Computed values

freestanding (-111)-oriented monoclinic ZrO2 (P21/c) thin film with a thickness of 8 cation layers, without adsorbed species by r2SCAN+rVV10 (remark: not checked against measurements) => mean bond length of O bound to 2 cations (at the surface) 1.98 Å, mean Bader charge of O bound to 2 cations (at the surface) -1.21 e, mean bond length of O bound to 3 cations (at the surface) 2.15 Å, mean Bader charge of O bound to 3 cations (at the surface) -1.34 e, mean bond length of O bound to 4 cations (at the surface) 2.20 Å, mean Bader charge of O bound to 4 cations (at the surface) -1.36 e
free-standing HfO2 slab (parent phase: antipolar orthorhombic Pbca, orientation: (210), cation layers: 3), bare slab, Miller indices for a 10.0 × 5.2 × 5.0 Å cell by r2SCAN+rVV10 (remark: not checked against measurements; it may have no barrier to the lower form; only metastable) => mean bond length of O bound to 2 cations (at the face with the lower vacuum level) 2.01 Å, mean Bader charge of O bound to 2 cations (at the face with the lower vacuum level) -1.25 e, mean bond length of O bound to 3 cations (at the face with the lower vacuum level) 2.11 Å, mean Bader charge of O bound to 3 cations (at the face with the lower vacuum level) -1.31 e
substrate-free Hf0.5Zr0.5O2 film with a thickness of 5 cation layers, cut parallel to the (111) plane of the polar Pca21 crystal, polar c axis, alternating Hf and Zr planes, 1×2 supercell, 3 OH⁻ adsorbed on the positive surface and 3 H⁺ on the negative surface per 91 Å² cell by r2SCAN+rVV10 (remark: not checked against measurements) => mean bond length of O bound to 2 cations (at the polarization's negative face) 2.00 Å, mean Bader charge of O bound to 2 cations (at the polarization's negative face) -1.28 e, mean bond length of O bound to 3 cations (at the polarization's negative face) 2.16 Å, mean Bader charge of O bound to 3 cations (at the polarization's negative face) -1.34 e, mean bond length of O bound to 4 cations (at the polarization's negative face) 2.18 Å, mean Bader charge of O bound to 4 cations (at the polarization's negative face) -1.34 e
isolated TiO2(100) slab of 8 cation layers cleaved from bulk anatase (I41/amd), 2×1 lateral supercell (A = 72 Å²), top and bottom surfaces each carrying 7 H2O by r2SCAN+rVV10 (remark: not checked against measurements) => mean bond length of O bound to 2 cations (at the surface) 1.86 Å, mean Bader charge of O bound to 2 cations (at the surface) -1.11 e, mean bond length of O bound to 3 cations (at the surface) 1.96 Å, mean Bader charge of O bound to 3 cations (at the surface) -1.19 e, mean bond length of OH bound to 1 cation (at the surface) 1.94 Å, mean Bader charge of OH bound to 1 cation (at the surface) -0.63 e
free-standing rutile (P42/mnm) SnO2(100) slab with 6 cation layers, biaxially strained by +2%, no adsorbates by r2SCAN+rVV10 (remark: not checked against measurements) => mean bond length of O bound to 2 cations (at the surface) 2.01 Å, mean Bader charge of O bound to 2 cations (at the surface) -1.15 e, mean bond length of O bound to 3 cations (at the surface) 2.11 Å, mean Bader charge of O bound to 3 cations (at the surface) -1.27 e
a free-standing (010) film of 5 cation layers cut from θ (C2/m) Al2O3, indexed on a 11.8 × 2.9 × 5.6 Å cell, bare by r2SCAN+rVV10 (remark: not checked against measurements; it may have no barrier to the lower form; only metastable) => mean bond length of O bound to 2 cations (at the face with the lower vacuum level) 1.71 Å, mean Bader charge of O bound to 2 cations (at the face with the lower vacuum level) -1.62 e, mean bond length of O bound to 3 cations (at the face with the lower vacuum level) 1.84 Å, mean Bader charge of O bound to 3 cations (at the face with the lower vacuum level) -1.66 e, mean bond length of O bound to 4 cations (at the face with the lower vacuum level) 1.91 Å, mean Bader charge of O bound to 4 cations (at the face with the lower vacuum level) -1.69 e